When thermal ALD of NiSi on Ni/Si-terminated NiSi(111) from NiCp(NO), then SiH4, then H2 (doses: 10 Pa for 2 s then 100 Pa for 10 s then 100 Pa for 10 s, with 5 s purges) is calculated with a mean-field microkinetic model on optB88-vdW//rev-vdW-DF2 (worse than guessing on published processes) (remark: this model missed its lab check; the model has no sink for the precursor's carbon, so any that stays limits growth; saturation is unsure, as dense layers rebuild the surface; no growth of NiSi, with solid Si3N4 favoured; that may be false, as this functional puts deposition too far uphill; not yet steady), the net Ni deposition per ALD cycle at 100 °C is 0.00 atoms/nm² and the net Si deposition per ALD cycle at 100 °C is 0.00 atoms/nm².
When the gas-phase reaction cyclo[C(CH(CH3)2)CH2CH2C(CH3)CHCH] → cyclo[C(C(CH3)2)CH2CHC(CH3)CHCH] + H2 is calculated with transition-state theory on PBE0-D3(BJ) with Lindemann falloff (remark: the same calculation in ωB97M-V missed its lab check on main-group rates), the lg(k/s⁻¹) at 300 °C in 100 Pa of N$_2$ is -25.5.
We ran r2SCAN+rVV10 on the 180° domain wall on (10-10) in wurtzite AlN (the zigzag inversion boundary IDB*, at -1% biaxial strain across the polar axis) and found that its ⟨d(Al)⟩ in the domain interior is 1.879 Å, its mean bond distance around Al atoms at the domain wall is 1.872 Å and its Al mean bond length (moving domain wall, transition state) is 1.864 Å.
When the gas-phase reaction La(OtBu)3 → La(OtBu)2 + OtBu is calculated with ωB97M-V//PBE0-D3(BJ) (remark: not checked against measurements), the DH_298 (bond dissociation enthalpy) is 460.4 kJ mol⁻¹, the Gibbs free energy of reaction at 298 K and 1 bar is 405 kJ mol⁻¹, the Gibbs free energy of reaction at 500 K and 1 bar is 364 kJ mol⁻¹ and the Gibbs free energy of reaction at 700 K and 1 bar is 323 kJ mol⁻¹.
When As replacing Si at the 90° Lomer dislocation in Si in Fd$\bar{3}$m, #227 (Burgers vector 1/2⟨110⟩, line along ⟨110⟩, glide plane (001), core structure: 5/7 ring, one defect per 15.4 Å of line) is calculated with dielectric-dependent r2SCAN hybrid on r2SCAN geometries (remark: the same calculation in r2SCAN missed its lab check; the crystal between the cell's cores is strongly sheared), the binding energy to the dislocation in charge state +1 (positive = attractive) is 0.33 eV.
When the reaction [CH3O3S]* + Hf(NMe2)4 → NMe2* + [CH3O3S]Hf(NMe2)3* (Hf(NMe2)4 = tetrakis(dimethylamido)hafnium) at a full inhibitor layer of methanesulfonic acid (bound by MeSO3H → CH3SO3* + ½ H2; 5.4 per nm²) on pristine Cu(111) (1.48 nm² supercell, gas pressure 10 Pa) is calculated with transition-state theory on r2SCAN+rVV10 (remark: not checked against measurements; a lower path may exist; a surface atom is drawn up, over an unknown barrier; includes a rearrangement of the surface; no saddle was found; the product can fall back, so it assumes a further step that takes 1 s; the products lie above the transition state; the reference layer relaxed to a lower form; with estimated vibrations), the log10 of the site-normalized net reaction rate in s⁻¹ at 150 °C, with competing channels neglected is -17.2, the log10 of the site-normalized net reaction rate in s⁻¹ at 250 °C, with competing channels neglected is -17.4 and the log10 of the site-normalized net reaction rate in s⁻¹ at 350 °C, with competing channels neglected is -17.6.
When the gas-phase dissociation YFCl2⁺ → YFCl⁺ + Cl is calculated with ωB97M-V//ωB97X-D3(BJ) (remark: not checked against measurements), the energy change on dissociation at 0 K is 1.31 eV.
We ran PBE0-D3(BJ)//ωB97X-D3(BJ) on the gas-phase ion-pair formation e⁻ + CHF=CH → CHFC⁺ + H⁻ + e⁻ (parent molecule: 2-fluorovinyl radical) (remark: not checked against measurements) and found that its thermochemical threshold E$_{th}$(0 K) is 14.52 eV.
We ran transition-state theory on HSE06-D3(BJ)//r2SCAN+rVV10 on the reaction O-H* + AlMe2(OiPr) → O-AlMe(OiPr)* + CH4 (AlMe2(OiPr) = isopropoxodimethylaluminium) on amorphous Al2O3 with 7.2 OH per nm² (1.11 nm² cell, gas at 10 Pa) (remark: r2SCAN+rVV10 missed its lab check on sticking probabilities; includes a surface proton's move; one patch of a glass that a learned potential made; the slab has a lower form; with estimated vibrations) and found that its log10 of the site-normalized net reaction rate in s⁻¹ at 150 °C, with competing channels neglected is 4.1, its log10 of the site-normalized net reaction rate in s⁻¹ at 250 °C, with competing channels neglected is 4.3, its log10 of the site-normalized net reaction rate in s⁻¹ at 350 °C, with competing channels neglected is 4.3 and its log10 of the site-normalized net reaction rate in s⁻¹ at 450 °C, with competing channels neglected is 4.3.
When wurtzite GaN containing 25 at.% indium relative to total cations (zero external stress, random alloy modelled by one Ga$_{36}$In$_{12}$N$_{48}$ SQS) is calculated with r²SCAN (remark: not checked against measurements), the cell parameter a is 3.274 Å and the unit-cell edge c is 5.314 Å.
We ran ωB97M-V//ωB97X-D3(BJ) on the gas-phase dissociative ionization e⁻ + Ir(C5Me5)(CO) → Ir(C5Me5)⁺ + CO + 2 e⁻ (remark: not checked against measurements; a ground state's spin is unsure) and found that its thermochemical threshold E$_{th}$(0 K) is 8.44 eV.
When a Zn atom (with a share of the trapped electrons; neighbours O at 1.93, 2.13 and 2.35 Å; nearest metal In at 2.79 Å; 1.62 Å from the defect) at an O vacancy (charge 0; the missing O was bonded to 3 In and 1 Zn; nearest metals Zn at 1.6 Å, In at 2.0 Å, In at 2.2 Å, In at 2.4 Å and In at 3.6 Å) in a-In–Ga–Zn–O with cation ratio In:Ga:Zn = 5:1:3 is calculated with HSE06 ΔSCF on r2SCAN geometries (remark: not checked against measurements; a learned potential made the glass; it may ionize in a larger cell), the zinc 2p core-level binding energy minus its mean value in the film without defects is 0.08 eV.
When the reaction Hf(NEtMe)4 → C12H31HfN4* + H* (by C-H scission, with the H going to the surface's N; Hf(NEtMe)4 = tetrakis(ethylmethylamido)hafnium) on pristine TiN(100) (1.16 nm² surface unit cell) is calculated with optB88-vdW//r2SCAN+rVV10 (remark: not checked against measurements), the reaction energy before product desorption, relative to the separated reactants is -1.48 eV.
We ran PBEsol ΔSCF on r2SCAN+rVV10 geometries on a C atom (in CH3; bonded to 3 H, and to Al of the surface) of reacted GaMe3 (split into C2H6Ga (on Al) and CH3 (on Al)) on bare Al(111) surface (at a coverage of 0.91/nm²) (remark: its lab check passed, but had no case like this; other products may be lower) and found that its BE(C 1s) relative to the Fermi edge with single-line experimental calibration is 283.19 eV.
When β-MgPd$_3$ is calculated with RPBE (remark: not checked against measurements), the total Fermi surface area, summed over both spins is 36.0 Å⁻², the average Fermi velocity is 5.62 ×10⁵ m/s and the N(E$_F$) is 1.05 states/(eV atom).
When an O atom (bonded to 1 In, 1 Ga and 2 Zn at 1.92 to 2.36 Å) in amorphous InGaZnO4 (cooled at 270 K/ps) (defect-free, quenched sample 7) is calculated with r2SCAN with semicore states (remark: such values missed their lab check; a learned potential made the glass), the electric quadrupole coupling constant C_Q of the O-17 nucleus is 3.57 MHz.
When an O atom (bonded to 2 In and 2 Zn; to 1 In and 3 Zn without the defect; 2.96 Å from the defect) at an O vacancy holding two H (charge 0; as two H on metals; the missing O was bonded to 2 In and 2 Zn; nearest metals Zn at 1.9 Å, Zn at 2.3 Å, In at 2.4 Å, In at 2.6 Å and Zn at 2.7 Å) in amorphous ternary oxide containing indium and zinc in a mole ratio of 1 to 3 is calculated with HSE06 on r2SCAN geometries (remark: such values missed their lab check; a learned potential made the glass; includes a lasting rearrangement of the glass), the electric quadrupole coupling constant C_Q of the O-17 nucleus is -2.55 MHz.
We ran RPBE + defect scattering theory on the point defect Ge$_{Al}$ in CuAl$_2$ in I4/mcm, #140 (remark: not checked against measurements) and found that its direction-averaged residual resistivity per atomic percent in the dilute limit is 1.56 μΩ cm per at.%.
When the reaction N-H* + Hf(MeCp)2Me(OMe) → N-Hf(MeCp)2(OMe)* + CH4 (Hf(MeCp)2Me(OMe) = methoxo(methyl)bis(methylcyclopentadienyl)hafnium) at a full inhibitor layer of acetic acid (bound by AcOH + NH2* → C2H3O2* + NH3; 4.3 per nm²) on a-Si$_3$N$_4$ slab terminated by NH$_2$ (4.3 nm⁻²) and NH (4.3 nm⁻²) (1.16 nm² supercell, gas pressure 10 Pa) is calculated with transition-state theory on ωB97M-V//r2SCAN+rVV10 (remark: not checked against measurements; a spectator ligand has slipped on or left its metal; its edge-sharing tetrahedra may be unusually reactive; one patch of a glass that a learned potential made; the slab has a lower form; with estimated vibrations), the log10(k/s⁻¹) from the adsorbed state at 250 °C is -15.6.
We ran r²SCAN on an O atom (bonded to 2 In and 1 Ga at 1.88 to 2.20 Å) in a-In–Ga–Zn–O with cation ratio In:Ga:Zn = 2:1:1 (melt-quench model no. 1, without defects) (remark: such values missed their lab check; a learned potential made the glass) and found that its electric quadrupole coupling constant C_Q of the O-17 nucleus is 5.16 MHz and its asymmetry parameter η of the electric field gradient tensor is 0.24.
We ran B2GP-PLYP-D3(BJ)//ωB97X-D3(BJ) on the gas-phase dissociative ionization e⁻ + BBr3(thf) → BBr2(thf) + Br⁺ + 2 e⁻ (thf: tetrahydrofuran) (remark: not checked against measurements) and found that its thermochemical threshold E$_{th}$(0 K) is 15.79 eV.
When *MoI$_3$ → *MoI$_2$ + *I over Mo(110) is calculated with optB88-vdW//rev-vdW-DF2 (remark: this method puts whole depositions too far uphill; a bond is so stretched that an adsorbate may be little more than its pieces), the energy change of the surface reaction, each species adsorbed on its own is -0.36 eV.
We ran RPBE + Boltzmann transport on L10 TiGa (remark: the same calculation in r2SCAN missed its lab check) and found that its electrical resistivity due to phonon scattering at 295 K, current along a is 13.9 μΩ-cm, its ρ$_{ph}$ along the c axis at 295 K is 31.0 μΩ-cm and its direction-averaged phonon-limited resistivity at 295 K is 17.0 μΩ-cm.
We ran CCSD(T)//ωB97X-D3(BJ) on the gas-phase dissociative electron attachment e⁻ + CH2NHMe → CH2=NH + CH3⁻ (parent molecule: methylaminomethyl radical) (remark: not checked against measurements) and found that its thermochemical threshold E$_{th}$(0 K) is 0.71 eV.